DFT results

We ran PBEsol on cubic Au₂CdY (space group Fm3̄m) and found that its formation energy is -0.71 eV per atom.
When SrMgSeTe (space group R3m) is calculated with PBEsol, the lowest optical phonon at the zone centre (negative if imaginary) is 89.50 cm⁻¹, the mean electronic relative permittivity is 6.881 and the long-wavelength refractive index (mean over directions) is 2.623.